First-principles data

Crystal  Space group  Functional  Remark  E_mix (ref. TiCo2Si and LiCo2Si, both Fm-3m) [meV atom⁻¹]
tetragonal LiTiCo4Si2  P4/mmm  DFT-r2SCAN  doubtful: it includes the strain energy of another functional's geometry  23.39